First-principles data

OFR2 predicts that the Ga_In defect (7-fold site) in Pt₃In₄ in R3̄m, No. 166 (substituted fraction x = 1/16) (remark: doubtful: it includes the strain energy of another functional's geometry) has a substitution energy of -0.1 eV.
HISS predicts that the (010) surface plane of Ni₃AgSn₃ in Cm, No. 8 (film 8.2 angstroms in thickness) has an electronic density of states near the Fermi level (within about 0.2 eV) of 0.369 states/eV per atom.
rVV10 predicts that the neutral V_Br defect in TaCl₃Br in Immm, No. 71 (30-site supercell) has a total magnetic moment per cell of 1 μB and a highest spin moment of any atom of 0.186 μB.
PET-OMat-S (machine-learned potential) predicts that Sn-site vanadium in stannite-type Cu₂HgSnSe₄ (substituted fraction x = 1/5) has a substitution energy of -0.1 eV.
DFT-PBEsol gives the (100) surface plane of Mn₃Co₄Ga in I4/mmm, No. 139 (film 6.0 angstroms in thickness) a surface energy σ of 2.7 J/m².
DFT-r2SCAN predicts that Mo2GaB in P63/mmc has a lattice parameter a of 3.141 Å, a c-axis length of 12.70 Å, a calculated density of 8.340 g/cm³, a mean distance to the closest neighbouring atom of 2.298 Å and a shortest interatomic distance of 2.167 Å.
DFT-HSE06 gives LiTi₃O₆ in R3, No. 146 an electronic density of states near the Fermi level (within about 0.4 eV) of 0.085 states/eV per atom, a spin polarization P close to the Fermi level of 46.85 % and a highest spin moment of any atom of 0.512 μB.
PET-MAD-S 1.6 (machine-learned potential) predicts that the (110) surface plane of Au₃Cu in Pmmm, No. 47 (film 6.1 angstroms in thickness) has a surface energy σ of 1.2 J/m².